DFT results

Crystal & System & Theory & Remark & Result \\
\hline
interstitial O near the interface of Al2O3 on As-terminated In0.5Ga0.5As(001) & 3.1 Å into the In0.5Ga0.5As from interface 1, the upper As-terminated (001) face of In0.5Ga0.5As against Al2O3, bonded to 1 As + 1 Ga at charge 0, bonded to 1 Al + 1 Ga at charge -2 & HSE06 & one site in one model; its depth differs with its charge & spin-only total magnetic moment of the supercell, charge state -2 0.00 μ_B; d_min of the O atom (bond to Al, q = -2) 1.728 Å; IAO charge of the O atom, charge state -2 -0.93 e \\
interstitial O near the interface of amorphous Al2O3 on amorphous SiO2 & 4.7 Å into the amorphous Al2O3 from interface 1, bonded to 2 Al + 1 O at charge +1, bonded to 3 Al at charge -2 & HSE06 & one site in one model & spin-only total magnetic moment of the supercell, charge state 0 0.00 μ_B; shortest bond distance from the O atom, to a neighboring O, charge state 0 1.423 Å; IAO charge of the O atom, charge state 0 -0.43 e \\
one C atom on free-standing monolayer h-BN with a six-atom hole (one ring) & where it lands & rev-vdW-DF2 on r2SCAN+rVV10 geometries & - & total spin magnetic moment 2 μ_B \\
C vacancy with added H near the interface of nitrided SiO2 on the polar faces of 4H-SiC & 3.8 Å deep on the 4H-SiC side of interface 1, nitrided SiO2/Si-face 4H-SiC(0001) & HSE06 & one site in one model & spin-only total magnetic moment of the supercell, charge state 0 1 μ_B; d_min of the H atom (bond to Si, q = 0) 1.473 Å; IAO charge of the H atom, charge state 0 -0.14 e; largest atomic Hirshfeld spin population, on Si, charge state 0 0.33 μ_B \\
Ge dangling bond (backed by two O and one Ge) with P in place of the Ge near the interface of GeO2 on Ge(001) (model 2) & within non-crystalline GeO2, 1.2 Å from interface no. 1 & HSE06 & one site in one model & spin-only total magnetic moment of the supercell, charge state 0 0.00 μ_B; d_min of the P atom (bond to O, q = 0) 1.595 Å; IAO charge of the P atom, charge state 0 0.95 e \\
W vacancy near the interface of amorphous HfO2 on monolayer WSe2 & 3.2 Å into monolayer WSe2 from interface 1, site bonded to 6 Se & HSE06+D3(BJ) & one site in one model; the carrier is trapped on other atoms nearby; the defect moves or rebonds away from this site & spin-only total magnetic moment of the supercell, charge state 0 0.00 μ_B; shortest Se–Se internuclear distance across the vacancy with defect charge q = 0 2.94 Å \\
a Ga dangling bond (backed by three N) with added F near the interface of Si3N4 on GaN(1-100) & 0.6 Å into the GaN from interface 1 & HSE06 & one site in one model; the passivant also bonds to other atoms & spin-only total magnetic moment of the supercell, charge state +1 1 μ_B; d_min of the F atom (bond to Ga, q = +1) 1.845 Å; IAO charge of the F atom, charge state +1 -0.49 e; largest atomic Hirshfeld spin population, on N, charge state +1 0.50 μ_B \\
P-site vacancy with O added, near the interface of Al2O3 on InP(001) terminated by In & 2.0 Å deep in InP, from interface 1 at its cation-terminated top (001) face bordering Al2O3 & HSE06 & one site in one model & spin-only total magnetic moment of the supercell, charge state 0 1 μ_B; d_min of the O atom (bond to In, q = 0) 2.045 Å; IAO charge of the O atom, charge state 0 -0.81 e; largest atomic Hirshfeld spin population, on In, charge state 0 0.37 μ_B \\